c-Si, O-Li pair (O_i–Li_i), charge +1, Cs symmetry, local vibrational mode: the 2nd highest of 4 by RPBE at r²SCAN's lattice → harmonic wavenumber (64-site cell, one k-point) 580 cm-1
α-quartz SiO2, N-As pair (N_O–As_Si), charge +1, C1 symmetry, local vibrational mode: the only one, an asymmetric Si-N-As stretch, in a phonon gap by r2SCAN (remark: its lab check passed, but had no case like this) → harmonic wavenumber 943 cm-1, harmonic wavenumber (¹⁵N in place of ¹⁴N at the defect's N) 919 cm-1